Simulation summary

crystal; symmetry; experimental value; theory; result
CsNaSe3V; Cmcm, #63; -; r2SCAN+rVV10; site-projected magnetic moment of V 1.11 Bohr magnetons
O8PuSrV2; I-4m2, #119; -; DFT-r2SCAN; site-projected magnetic moment of Pu 3.60 Bohr magnetons
AlLa6Sb2; P-62m, #189; -; r2SCAN+rVV10; site-projected magnetic moment of Al -0.09 Bohr magnetons
SrPdNpO6; P-31c; -; DFT-r2SCAN; "site-projected magnetic moment of Np 1.04 Bohr magnetons; site-projected magnetic moment of O -0.04 Bohr magnetons"
GaInSr4; P-1, #2; -; DFT-r2SCAN; site-projected magnetic moment of In 0.11 Bohr magnetons
FeNi5Ti6; P2/m, #10; -; DFT-r2SCAN; site-projected magnetic moment of Fe -1.55 Bohr magnetons
Sr2MgRhO5; Cmc21; -; DFT-r2SCAN; site-projected magnetic moment of Rh 0.50 Bohr magnetons
C8H8CuN6O4; P21/c, #14; -; r2SCAN+rVV10; site-projected magnetic moment of Cu 0.58 Bohr magnetons
PbAcAg2F8; P-1; -; DFT-r2SCAN; site-projected magnetic moment of Ag 0.32 Bohr magnetons
Rb3PuCl6; P21/c; -; r2SCAN+U; site-projected magnetic moment of Pu 4.72 Bohr magnetons
Ca2NiO6Pt; P21/c, #14; -; r2SCAN+U; "site-projected magnetic moment of Ni 1.55 Bohr magnetons; site-projected magnetic moment of Pt -0.47 Bohr magnetons"
Ga2Mn3Zn; P4/mmm, #123; -; DFT-r2SCAN; site-projected magnetic moment of Zn -0.11 Bohr magnetons
ScTaTi2; P4/mmm, #123; -; DFT-r2SCAN; "site-projected magnetic moment of Sc 0.32 Bohr magnetons; site-projected magnetic moment of Ta -0.12 Bohr magnetons"
Fe3Mn; P-6m2, #187; -; DFT-r2SCAN; site-projected magnetic moment of Mn 3.57 Bohr magnetons
CoK2O7V2; P-421m, #113; -; r2SCAN+U; site-projected magnetic moment of Co 2.50 Bohr magnetons
KAm2F8; C2/m; -; DFT-r2SCAN; site-projected magnetic moment of Am 5.01 Bohr magnetons
Cs2PaBr5Cl; I4mm; -; r2SCAN+rVV10; site-projected magnetic moment of Pa 0.93 Bohr magnetons
CoSiTi; Pnma, #62; -; DFT-r2SCAN; "site-projected magnetic moment of Ti 0.15 Bohr magnetons; site-projected magnetic moment of Co 0.67 Bohr magnetons"
CoZn15; P-6m2, #187; -; DFT-r2SCAN; site-projected magnetic moment of Co 1.20 Bohr magnetons
Cs2VW3O12; R-3m; -; r2SCAN+U; site-projected magnetic moment of V 0.77 Bohr magnetons
CuLa4O10PtRa2; Cmmm, #65; -; r2SCAN+U; site-projected magnetic moment of Cu 0.62 Bohr magnetons
MnGaGe; I4/mmm; MnGaGe (Cu2Sb type, P4/nmm): ordered moment = 1.66 μB (for Mn, M(I) site); DFT-r2SCAN; "site-projected magnetic moment of Mn 3.24 Bohr magnetons; site-projected magnetic moment of Ga -0.06 Bohr magnetons; site-projected magnetic moment of Ge -0.09 Bohr magnetons"
AlCuNi6; P4/mmm, #123; -; DFT-r2SCAN; "site-projected magnetic moment of Cu 0.06 Bohr magnetons; site-projected magnetic moment of Al -0.03 Bohr magnetons"
Ag2F3; R-3c, #167; -; DFT-r2SCAN; "site-projected magnetic moment of Ag 0.32 Bohr magnetons; site-projected magnetic moment of F 0.12 Bohr magnetons"
FeNi2Rh; I-4m2, #119; -; DFT-r2SCAN; "site-projected magnetic moment of Fe 3.19 Bohr magnetons; site-projected magnetic moment of Rh 0.75 Bohr magnetons"
Mg2Ni3Ir; R-3m; -; DFT-r2SCAN; "site-projected magnetic moment of Ni 0.16 Bohr magnetons; site-projected magnetic moment of Ir 0.06 Bohr magnetons"
YFeBC; P4/nmm; -; DFT-r2SCAN; "site-projected magnetic moment of Y -0.04 Bohr magnetons; site-projected magnetic moment of Fe 2.36 Bohr magnetons; site-projected magnetic moment of B -0.05 Bohr magnetons; site-projected magnetic moment of C 0.04 Bohr magnetons"
Eu(OH)Br·2H2O; P4/nmm; -; r2SCAN+rVV10; site-projected magnetic moment of Eu 6.81 Bohr magnetons
CeCoCsS3; Cmcm, #63; -; r2SCAN+rVV10; "site-projected magnetic moment of Ce -0.61 Bohr magnetons; site-projected magnetic moment of Co 2.19 Bohr magnetons"
AsBaFeO; P4/nmm, #129; -; DFT-r2SCAN; site-projected magnetic moment of O 0.33 Bohr magnetons
FeCo4Al; C2/m; -; DFT-r2SCAN; "site-projected magnetic moment of Fe 2.99 Bohr magnetons; site-projected magnetic moment of Al -0.08 Bohr magnetons"
Br6NpSe4; P-1, #2; -; r2SCAN+rVV10; site-projected magnetic moment of Np 2.95 Bohr magnetons